We ran PBEsol on neutral Ga on the P site (Ga_{P}) (site 3 of 6) in ordered In0.5Ga0.5P0.75As0.25 (space group Pm) (relative to the pure elements, supercell of 32 atoms) (remark: doubtful) and found that its E_f is 1.94 eV.
When V4Sr5O15 (space group P-3m1) is calculated with r2SCAN (remark: doubtful), the hole conductivity effective mass (directional harmonic mean) is 1.756 m0.